DFT results

When HgAlTlSnBr4 in Cm is calculated with DFT-r2SCAN (remark: doubtful: it includes the strain energy of another functional's geometry), the energy of mixing from HgTl2SnBr4 and HgAl2SnBr4 in the C2/m structure is 3.273 meV/atom.